Calculated properties

[HSE06@PBE] Ge2Si3 [C2/m], (001) surface, 5.3 Å film, hydrogen-capped: valence band maximum below the vacuum level = 5.7 eV
[PBE+D3(BJ)] Ga2TeSe [R3m, no. 160], free-standing 2D crystal, 1 layer (remark: doubtful): valence band maximum below the vacuum level = 5.1 eV
[HSE06+D4] gallium indium arsenide Ga2In3As5 [R3m, no. 160], (11-20) surface plane, 4.2 Å film: valence band maximum below the vacuum level = 5.6 eV
[PBE+D3(BJ)] akimotoite (MgSiO3) [R-3], (0001) surface, 13.7 Å film: valence band maximum below the vacuum level = 5.3 eV
[GGA-PBE] HgCd2S2Se(11-20) slab [P3m1, no. 156], 4.3 Å film: valence band maximum below the vacuum level = 5.8 eV
[PBE+D3(BJ)] GaS [P63mc], sheet, 1 layer: valence band maximum below the vacuum level = 6.3 eV; vs experiment: GaS (P63/mmc): ionisation energy 6.5 eV
[GGA-PBEsol] NaScSTe(11-20) slab [R3m, no. 160], 6.0 Å film: valence band maximum below the vacuum level = 4.4 eV
[HSE03] Sc2SeTe2, neutral Te monovacancy (6-fold site) in a sheet, 35-atom cell (remark: doubtful): valence band maximum below the vacuum level = 5.1 eV
[PBE+D3] Li2GaAlO4 [C2/m], (010) surface, 5.7 Å film: valence band maximum below the vacuum level = 6.1 eV
[HSEsol] BiSbS3, free-standing 2D crystal: valence band maximum below the vacuum level = 6.3 eV
[MS2] niningerite (magnesium sulfide), (001) surface plane, 10.4 Å film: valence band maximum below the vacuum level = 5.8 eV
[rSCAN] Hf4Se3STe4, free-standing 2D crystal: valence band maximum below the vacuum level = 4.9 eV